Relaxed structures from a DFT study of Si on Ga's site next to Ti on Ga's site in Ga2O3 (C2/m); on the Ga site with 4 O at a mean 1.84 Å and the Ga site with 6 O at a mean 2.00 Å

They can include metastable forms, forms that only their symmetry keeps from distorting, and reference structures, such as a clean host or a free molecule. Many lattices were held, and may come from another functional. Learned potentials proposed many of the starting structures, and made any amorphous part.

A supercell with the defect (66 Ga, 102 O, 1 Si and 1 Ti atoms, charge +1, net moment 1 μB), relaxed in HSE06:
170
Lattice="-3.3507 -4.5598 -11.2842 -1.3888 -12.1593 5.641 -10.8679 6.0797 -5.6454" pbc="T T T"
Ga -13.525 1.518 -15.271
O -13.048 -4.568 -13.475
O -13.051 -1.525 -13.491
O -13.058 1.503 -13.498
Ga -10.171 -3.029 -12.951
Ga -10.172 0.022 -12.949
O -9.192 -4.556 -12.658
O -9.19 -1.505 -12.661
Ga -13.411 -6.079 -12.319
Ga -13.395 -3.039 -12.334
Ga -13.396 -0.01 -12.335
O -5.386 -4.561 -11.672
O -11.507 -6.083 -11.591
O -11.507 -3.043 -11.647
O -11.508 -0.002 -11.646
O -13.558 -7.582 -10.907
O -7.438 -6.08 -10.928
O -13.551 -4.58 -10.9
O -7.446 -3.045 -10.927
O -13.561 -1.531 -10.919
Ga -11.674 -7.618 -10.251
Ga -11.681 -10.646 -10.247
Ga -5.548 -6.082 -10.242
Ga -11.67 -4.548 -10.245
Ga -5.562 -3.045 -10.248
Ga -11.673 -1.527 -10.238
Ga -11.673 1.49 -10.231
O -9.779 -7.592 -9.908
O -3.64 -6.083 -9.919
O -9.774 -4.573 -9.906
O -9.764 -1.529 -9.912
O -9.763 1.509 -9.907
Ga -8.79 -9.117 -9.635
Ga -8.77 -6.084 -9.633
Ga -8.783 -3.05 -9.629
Ga -8.777 -0.011 -9.617
O -12.018 -12.155 -9.082
O -12.01 -9.11 -9.086
O -5.898 -7.596 -9.073
O -5.899 -4.564 -9.086
O -12.005 -3.057 -9.079
O -5.913 -1.525 -9.085
O -12.015 -0.022 -9.072
O -12.013 3.003 -9.061
O -11.978 -6.082 -8.924
O -8.341 -12.144 -7.852
O -8.328 -6.08 -7.852
O -8.388 -9.086 -7.846
O -8.381 -3.075 -7.839
O -8.331 -0.022 -7.84
Ga -5.437 -13.669 -7.287
Ga -5.44 -10.633 -7.3
Ga -11.588 -9.084 -7.314
Ga -5.421 -7.602 -7.304
Si -11.553 -6.081 -7.335
Ga -5.43 -4.569 -7.312
Ga -11.587 -3.081 -7.306
Ga -5.467 -1.536 -7.313
Ga -11.563 -0.03 -7.296
Ga -11.557 3.018 -7.285
O -10.671 -7.45 -7.066
O -10.67 -4.714 -7.063
O -4.451 -12.15 -6.994
O -10.593 -10.597 -7.016
O -4.437 -9.124 -7.009
O -4.439 -6.083 -7.016
O -4.458 -3.042 -7.017
O -10.592 -1.569 -7.004
O -10.576 1.493 -7.002
O -10.583 4.557 -7.042
Ga -8.67 -13.671 -6.699
Ga -8.68 -10.627 -6.695
Ga -8.644 -7.579 -6.685
Ga -8.642 -4.581 -6.678
Ga -2.541 -3.07 -6.693
Ga -8.682 -1.536 -6.68
Ga -8.67 1.507 -6.683
O -12.781 -6.079 -6.23
O -6.785 -13.671 -6.006
O -6.792 -10.622 -6.015
O -12.891 -9.118 -5.999
O -6.771 -7.592 -6.013
O -6.768 -4.568 -6.008
O -6.79 -1.541 -6.002
O -6.786 1.513 -6.005
O -8.838 -12.15 -5.285
O -8.853 -9.084 -5.299
O -8.842 -6.079 -5.294
O -2.692 -4.571 -5.278
O -8.849 -3.073 -5.288
O -2.663 -1.564 -5.269
O -8.832 -0.015 -5.271
O -8.834 3.04 -5.281
Ga -6.955 -12.157 -4.6
Ga -6.947 -9.109 -4.606
Ga -13.064 -7.669 -4.57
Ga -6.928 -6.077 -4.593
Ga -6.935 -3.042 -4.593
Ga -6.938 -0.005 -4.59
Ga -6.943 3.041 -4.596
O -5.043 -15.211 -4.301
O -5.042 -12.157 -4.262
O -5.041 -9.104 -4.291
O -11.157 -7.61 -4.307
O -5.023 -6.077 -4.271
O -11.157 -4.549 -4.301
O -5.023 -3.04 -4.274
O -11.157 -1.512 -4.254
O -5.011 -0.003 -4.291
O -11.155 1.519 -4.258
Ga -4.063 -13.692 -4.001
Ga -4.061 -10.623 -4.001
Ga -10.17 -9.129 -3.977
Ga -4.037 -7.597 -3.98
Ga -10.187 -6.081 -3.992
Ga -4.034 -4.559 -3.981
Ga -10.169 -3.031 -3.969
Ga -4.027 -1.526 -3.985
Ga -10.163 0.004 -3.966
Ga -10.167 3.04 -3.979
O -7.302 -10.63 -3.452
O -7.293 -7.592 -3.445
O -7.285 -4.559 -3.443
O -7.285 -1.525 -3.428
O -7.277 1.518 -3.44
O -3.594 -13.751 -2.243
O -3.594 -10.567 -2.24
O -9.718 -9.129 -2.206
O -3.579 -7.582 -2.206
O -9.727 -6.084 -2.222
O -3.584 -4.553 -2.205
O -9.711 -3.036 -2.196
O -3.573 -1.517 -2.212
O -3.58 1.525 -2.213
Ga -6.859 -10.626 -1.676
Ga -6.834 -7.594 -1.67
Ga -6.823 -4.558 -1.669
Ga -6.829 -1.516 -1.65
O -5.872 -12.16 -1.388
O -5.854 -9.118 -1.379
O -5.84 -6.078 -1.379
O -11.969 -4.559 -1.402
O -5.842 -3.035 -1.368
Ti -3.934 -12.159 -1.078
Ga -3.937 -9.09 -1.05
Ga -10.059 -7.605 -1.053
Ga -10.056 -4.569 -1.056
Ga -3.924 -3.036 -1.052
Ga -3.925 0.003 -1.057
Ga -3.928 -6.068 -1.047
O -8.173 -7.597 -0.371
O -2.035 -6.079 -0.354
O -8.168 -4.56 -0.373
O -2.035 -3.044 -0.356
O -2.026 -9.122 -0.35
O -4.056 -10.597 0.371
O -4.09 -7.591 0.361
O -10.222 -6.072 0.354
O -4.094 -4.554 0.364
Ga -2.198 -10.572 1.074
Ga -2.2 -7.571 1.053
Ga -2.2 -4.552 1.053
O -6.417 -9.12 1.36
O -6.421 -6.078 1.362
Ga -5.423 -10.633 1.653
Ga -5.435 -7.597 1.654
O -2.496 -12.159 2.135
O -2.542 -9.085 2.225
O -2.555 -6.064 2.215
Ga -2.09 -12.162 3.949
